Calculated properties

* GaGe$_2$Bi (space group I-42d), (110)-oriented surface, 6.4 Å slab: r2SCAN meta-GGA (remark: doubtful) density of states within about 0.2 eV of the Fermi level 0.315 states/eV per atom
* Sn$_2$CaTe$_3$, (001) surface slab, thickness ≈ 13 Å, indexed as {110} in the underlying cubic cell: DFT (PBEsol) electron affinity 4.57 eV